Simulation summary

| compound | symmetry | system | method | result |
|---|---|---|---|---|
| Li₄ZnTeO₆ | Fdd2 | (010)-oriented surface | DFT-r2SCAN | surface energy 1.05 J/m² |
| BaW₆O₁₂ | R3̄ | - | DFT-HSE06 | calculated least direct gap 3.06 eV |